1. monoclinic hafnium(IV) oxide (P2_1/c), N-on-O substitution, on the O site with 3 Hf neighbours at a mean 2.08 Å, net spin 0 μB at charge +3 and 1 μB at charge +2, in a metastable form at charge +3: DD-r2SCAN (remark: one charge is never the lowest (negative U); a lower electronic state was found; such values missed their lab check) vertical optical emission energy, conduction band to defect, charge +3 before capture 4.37 eV
2. α-quartz silicon(IV) oxide (P3_221), Cd-on-Si substitution, net spin 1 μB at charge -1 and 0 μB at charge -2: DFT-r2SCAN (remark: such energies were too low in their lab check) vertical optical emission energy, conduction band to defect, charge -1 before capture 3.30 eV, vertical optical transition energy for electron ionization at q = -2 4.67 eV, vertical emission energy for recombination of a valence band hole with the defect in charge state -2 1.94 eV, vertical absorption energy for exciting a valence band electron to the defect at charge -1 3.31 eV
3. β-trisilicon tetranitride, Si antisite on the N site, on the N site with 3 Si neighbours at a mean 1.73 Å, net spin 1 μB at charge +2 and 0 μB at charge +1: DFT-HSE06 (remark: such energies were too low in their lab check) vertical optical emission energy, conduction band to defect, charge +2 before capture 4.67 eV, vertical absorption energy for exciting a valence band electron to the defect at charge +2 1.10 eV
4. 4H-carborundum, Ag-on-Si substitution, on the hexagonal site of Si, net spin 3 μB at charge 0 and 2 μB at charge -1: DD-r2SCAN (remark: the spin is unsure; such values missed their lab check) vertical optical emission energy, conduction band to defect, charge 0 before capture 1.57 eV, vertical optical transition energy for electron ionization at q = -1 2.11 eV, vertical emission energy for recombination of a valence band hole with the defect in charge state -1 1.39 eV, vertical absorption energy for exciting a valence band electron to the defect at charge 0 1.93 eV
5. zircon-type hafnium(IV) silicate, H interstitial, net spin 1 μB at charge 0 and 0 μB at charge -1: DFT-HSE06 (remark: one charge is never the lowest (negative U); such energies were too low in their lab check) vertical optical emission energy, conduction band to defect, charge 0 before capture 1.31 eV, vertical optical transition energy for electron ionization at q = -1 5.83 eV, vertical emission energy for recombination of a valence band hole with the defect in charge state -1 1.41 eV, vertical absorption energy for exciting a valence band electron to the defect at charge 0 5.93 eV
6. zinc-blende SiGe (F-43m), Si vacancy, an ordered alloy, net spin 2 μB at charge 0 and 3 μB at charge -1, in a metastable form at charge 0: DD-r2SCAN (remark: the spin is unsure; such values missed their lab check) vertical optical emission energy, conduction band to defect, charge 0 before capture 0.66 eV, vertical optical transition energy for electron ionization at q = -1 0.84 eV, vertical emission energy for recombination of a valence band hole with the defect in charge state -1 0.26 eV, vertical absorption energy for exciting a valence band electron to the defect at charge 0 0.44 eV
7. diamond-cubic Ge (Fd-3m), interstitial Zn, net spin 1 μB at charge +1 and 0 μB at charge 0: DFT-HSE06 (remark: such energies were too low in their lab check) vertical optical emission energy, conduction band to defect, charge +1 before capture 0.34 eV, vertical optical transition energy for electron ionization at q = 0 0.36 eV, vertical emission energy for recombination of a valence band hole with the defect in charge state 0 0.43 eV, vertical absorption energy for exciting a valence band electron to the defect at charge +1 0.45 eV
8. β-Ga2O3 (C2/m), C on O's site, on the O site with 3 Ga neighbours at a mean 1.87 Å, net spin 0 μB at charge +2 and 1 μB at charge +1, in a metastable form at charge +2: DD-r2SCAN (remark: one charge is never the lowest (negative U); a lower electronic state was found; the host also self-traps holes; such values missed their lab check) vertical emission energy for recombination of a valence band hole with the defect in charge state +1 0.51 eV, vertical absorption energy for exciting a valence band electron to the defect at charge +2 3.71 eV
9. wurtzite GaN (P63mc), Mn on Ga's site, net spin 4 μB at charge 0 and 5 μB at charge -1: DD-r2SCAN (remark: such values missed their lab check) vertical optical emission energy, conduction band to defect, charge 0 before capture 1.20 eV, vertical optical transition energy for electron ionization at q = -1 2.57 eV, vertical emission energy for recombination of a valence band hole with the defect in charge state -1 1.12 eV, vertical absorption energy for exciting a valence band electron to the defect at charge 0 2.49 eV
10. diamond cubic elemental silicon, vacancy paired with a H interstitial, net spin 0 μB at charge +1 and 1 μB at charge 0: DFT-HSE06 (remark: such energies were too low in their lab check) vertical optical emission energy, conduction band to defect, charge +1 before capture 0.79 eV, vertical optical transition energy for electron ionization at q = 0 1.10 eV, vertical absorption energy for exciting a valence band electron to the defect at charge +1 0.35 eV
11. c-diindium trioxide, Be-on-In substitution, on the In site with 6 O neighbours at a mean 2.19 Å, net spin 1 μB at charge 0 and 0 μB at charge -1: DFT-HSE06 (remark: the same atoms are lower as another defect; such energies were too low in their lab check) vertical optical emission energy, conduction band to defect, charge 0 before capture 0.31 eV, vertical optical transition energy for electron ionization at q = -1 2.37 eV
12. zinc-blende gallium monophosphide (F-43m), Tc-on-Ga substitution, net spin 0 μB at charge 0 and 1 μB at charge -1: DFT-HSE06 (remark: such energies were too low in their lab check) vertical optical emission energy, conduction band to defect, charge 0 before capture 0.37 eV, vertical optical transition energy for electron ionization at q = -1 0.73 eV, vertical emission energy for recombination of a valence band hole with the defect in charge state -1 1.53 eV, vertical absorption energy for exciting a valence band electron to the defect at charge 0 1.89 eV